Task: estimate the rev-vdW-DF2//r2SCAN+rVV10 result for the ligand transfer F* + GeCl4 → Cl* + GeFCl3, which hands Cl to a top Ga atom (originally bonded to 5 F) on GaF3(01-12) surface at its five-coordinated site (2.01 nm² slab cell) (remark: not checked against measurements; the ligand ends on another atom).
Answer: energy change of reaction, separated reactants to products after desorption -0.12 eV and product desorption energy 0.36 eV